DFT results

magnesium zinc selenide (Mg3Zn2Se5) in C2/m by DFT-PBEsol -> average distance from the Se site to its 6 nearest neighbors 2.692 Å